DFT results

orthorhombic TaV<sub>3</sub>Ir<sub>2</sub>Co<sub>4</sub> in Cmmm, no. 65 by SevenNet-0 (machine-learned potential) => highest zone-center phonon frequency of the computed cell 294.7 1/cm